According to rVV10, ordered Hf0.25Zr0.75Se3 (Cm) (uniaxial strain ε = +3% along [010]) has a calculated E_g of 0.34 eV.
At the HISS+SOC level, LaNiAs2 (P4/nmm) (-1% biaxial strain in the (001) plane) shows a calculated E_g of 0.00 eV.
According to optB88-vdW, TiSrH4 (R-3m) has a calculated E_g of 0.00 eV.
At the DFT-HSE06 level, Pb2CoPtO6 (R-3) shows a calculated E_g of 0.00 eV.
According to DFT-HSE06, ordered Hg0.4Cd0.6S0.6Se0.4 (R3m) has a calculated E_g of 0.95 eV.
According to DFT-HSE06, Be4Mg3STe6 (R3m) has a calculated E_g of 2.52 eV.
According to DFT-HSE06, CoHf3 (Cmcm) has a calculated E_g of 0.00 eV.
According to OFR2, AlZr3Se (Cmcm) has a calculated E_g of 0.00 eV.
At the HSE06@PBE level, ordered Ge0.25Si0.75 (P-4m2) shows a calculated E_g of 0.91 eV.
According to TASK, DyHO2 (P21/m) has a calculated E_g of 0.76 eV.
At the DFT-r2SCAN level, Fe7Cu (Fm-3m) shows a calculated E_g of 0.00 eV.
At the TPSSh level, Na3Ba3P2Bi (P-62m) (pressurized to 3 GPa) shows a calculated E_g of 1.27 eV.
According to B3LYP, Pb3BeS4 (I-42m) has a calculated E_g of 1.28 eV.
According to revTPSS, ordered Zr0.5Ti0.5FeIrIn (P-4m2) has a calculated E_g of 0.00 eV.
At the DFT (LDA) level, ZnMnS2 (P3m1) (moments aligned ferromagnetically) (remark: doubtful: the gap is so narrow that the bands may be crossed or inverted) shows a calculated E_g of 0.09 eV.
At the DFT-HSE06 level, YCd2SrTe4 (Cmmm) shows a calculated E_g of 0.00 eV.